Calculations on KSi2N3 [P21/c, No. 14] with a calculation of effective masses (r2SCAN on HSE06's structure, without spin-orbit coupling) yield a ⟨m_h*⟩ (r²SCAN) of 0.86 m₀, a m*_DOS,e of 0.54 m₀, an electron effective mass in the lightest direction of 0.35 m₀, a heaviest principal electron mass of 0.69 m₀, an energy separation to the next conduction band at the CBM of 0.77 eV and a hole density-of-states effective mass of 1.29 m₀.
Calculations on CdSiAs2 (cadmium silicon diarsenide) [Pna21, No. 33] with a fit to the RPA's screening (on r2SCAN's bands) yield an inverse screening length μ of 1.20 Å⁻¹.